Computed values

MACE-MPA-0 (machine-learned potential) run on rutile-type CaBr₂, under uniaxial strain of -1% in the [110] direction finished: energy difference ΔE with respect to the unstrained lattice = 0.439 meV per atom, stress along the uniaxial loading direction (positive for tension) = -0.409 GPa